Simulation summary

beta-K2SO4-type Tl₂SeO₄, window: 700 1400 by r2SCAN+rVV10 => phonon frequency ω of the strongest Raman-active mode with 700 < ω < 1400 cm⁻¹ 812 cm^-1, Raman scattering efficiency of the strongest peak in the 700–1400 cm⁻¹ range 452.3 10⁻⁹ per cm and steradian, differential Raman cross-section per unit volume summed over all non-LO lines between 700 and 1400 cm⁻¹ 988.7 10⁻⁹ per cm and steradian, integrated intensity of the strongest Raman peak between 700 and 1400 cm⁻¹ relative to the whole spectrum 32 %, highest Γ-point phonon frequency without LO–TO splitting 855 cm^-1
Na₂AgRe₃O₁₂ in C2/c, no. 15, window: 700 1400 by r2SCAN+rVV10 => phonon frequency ω of the strongest Raman-active mode with 700 < ω < 1400 cm⁻¹ 973 cm^-1, Raman scattering efficiency of the strongest peak in the 700–1400 cm⁻¹ range 856.5 10⁻⁹ per cm and steradian, differential Raman cross-section per unit volume summed over all non-LO lines between 700 and 1400 cm⁻¹ 1184.7 10⁻⁹ per cm and steradian, integrated intensity of the strongest Raman peak between 700 and 1400 cm⁻¹ relative to the whole spectrum 36 %, highest Γ-point phonon frequency without LO–TO splitting 983 cm^-1
Na₃NbO₄ in I4̄3m, no. 217, window: 700 1400 by r2SCAN => phonon frequency ω of the strongest Raman-active mode with 700 < ω < 1400 cm⁻¹ 784 cm^-1, Raman scattering efficiency of the strongest peak in the 700–1400 cm⁻¹ range 119.9 10⁻⁹ per cm and steradian, differential Raman cross-section per unit volume summed over all non-LO lines between 700 and 1400 cm⁻¹ 136.0 10⁻⁹ per cm and steradian, integrated intensity of the strongest Raman peak between 700 and 1400 cm⁻¹ relative to the whole spectrum 24 %, highest Γ-point phonon frequency without LO–TO splitting 784 cm^-1